DFT results

Task: estimate the r2SCAN result for Zr$_{2}$Ta$_{3}$Cr (R$\bar{3}$m) (-1.2% uniaxial strain along [1-100]).
Answer: a 5.621 Å, lattice parameter c 12.29 Å, crystallographic density D$_{x}$ 11.42 g/cc, mean nearest-neighbour (NN) spacing 2.751 Å, minimum first-shell distance around Ta 2.614 Å and d$_{max}$ from Ta to its first coordination shell 3.236 Å

Q: What does vdW-DF give for Zr$_{4}$Ti$_{2}$TaBi (Amm2) (remark: doubtful: it includes the strain energy of another functional's geometry)?
A: The formation energy from the elements is 0.05 eV per atom.

Task: estimate the WC result for InBNSb (P3m1) (remark: doubtful: it includes the strain energy of another functional's geometry).
Answer: formation energy from the elements 0.26 eV per atom

Task: estimate the r2SCAN result for La$_{2}$Sc$_{2}$HfZrPt$_{4}$ (C222).
Answer: bulk modulus 112 GPa

Q: What does r2SCAN give for Tl$_{2}$TaSCl$_{5}$ (I4mm)?
A: The computed direct gap E$_{g}$,dir is 2.604 eV.

Task: estimate the PBEsol result for ScMn$_{2}$Ge$_{4}$ (I4/mmm).
Answer: net spin moment 0.78 μB/atom

Task: estimate the GAM result for NaGaGeSe$_{4}$ (I$\bar{4}$).
Answer: formation energy from the elements -0.56 eV per atom

Task: estimate the r2SCAN result for PdTeSe (Pmn21).
Answer: DOS near E$_{F}$ (about ±0.2 eV) 0.461 states/eV per atom

Task: estimate the PBEsol result for LaMn$_{2}$Si$_{2}$N (Cmmm).
Answer: formation energy from the elements -0.70 eV per atom

Q: What does LDA give for C$_{18}$H$_{16}$Cl$_{2}$N$_{4}$Pd (P$\bar{1}$) (remark: doubtful)?
A: The direction-averaged hole mass m$_{h}$ (harmonic mean) is 7.369 m₀.

Q: What does PET-OMat-S (machine-learned potential) give for Cr$_{3}$Al$_{2}$B$_{2}$ (Cmmm) (-1% biaxial strain in the (001) plane) (remark: not the ground state)?
A: The volume per atom is 10.6 Å3/atom.

Task: estimate the PBEsol result for RuNi$_{3}$Si$_{2}$ (P$\bar{6}$m2).
Answer: formation energy from the elements -0.46 eV per atom

Q: What does HSE06+D3 give for SrSb$_{4}$O$_{6}$Br$_{2}$ (I4/mmm) (+0.75% biaxial strain in the (001) plane)?
A: The a is 3.808 Å, the lattice parameter c is 32.23 Å, the crystallographic density D$_{x}$ is 5.901 g/cc, the mean nearest-neighbour (NN) spacing is 2.329 Å, the minimum first-shell distance around Br is 3.095 Å and the d$_{max}$ from Br to its first coordination shell is 4.127 Å.

Task: estimate the r2SCAN result for Y2Sn (P4/nmm).
Answer: DOS near E$_{F}$ (about ±0.2 eV) 0.595 states/eV per atom, arithmetic mean of the Voigt and Reuss shear moduli 39.38 GPa, isotropic Young's modulus in the Voigt–Reuss–Hill (VRH) scheme 96.93 GPa, single-crystal elastic constant C11 91.93 GPa, single-crystal elastic constant C12 41.73 GPa and single-crystal elastic constant C13 34.12 GPa

Task: estimate the r2SCAN+rVV10 result for Ni6TeSe7 (Cm).
Answer: mean bond length between the Ni site and its 6 nearest neighbours 2.386 Å

Q: What does HSE06 give for Au$_{6}$In$_{2}$Ag (C2/m)?
A: The volume per atom is 18.6 Å3/atom.

Task: estimate the r2SCAN result for Mg$_{4}$Zn$_{3}$CdSe$_{8}$ (C2) (+3% uniaxial strain along [001]).
Answer: direction-averaged hole mass m$_{h}$ (harmonic mean) 0.440 m₀, E(ε) − E(0) 3.704 meV per atom and uniaxial tensile stress (negative in compression) 1.585 GPa

Q: What does r2SCAN+D3(BJ) give for C$_{6}$H$_{8}$O$_{2}$ (C2/c) (at 4 GPa)?
A: The d$_{max}$ from H to its first coordination shell is 1.087 Å and the dilatation ΔV/V is -16.69 %.

Q: What does r2SCAN give for NaAg3HfTe4 (P-43m)?
A: The formation energy from the elements is -0.59 eV per atom.

Q: What does PBEsol give for NbV3O8 (P2/m)?
A: The computed bandgap energy is 0.00 eV.

Q: What does SevenNet-0 (machine-learned potential) give for MnFe$_{5}$Pt$_{6}$ (Cmmm) (remark: not the ground state)?
A: The volume per atom is 13.9 Å3/atom.

Q: What does HSE06+D3(BJ) give for bismuth diselenide (P$\bar{1}$) (at 3 GPa)?
A: The computed bandgap energy is 0.74 eV.

Task: estimate the HSE06 result for PdCu$_{2}$Ag (P4/mmm).
Answer: formation energy from the elements -0.11 eV per atom

Task: estimate the PET-OMAD-S (machine-learned potential) result for Rb$_{2}$ZnGeSe$_{4}$ (P4/nbm).
Answer: bulk modulus 23 GPa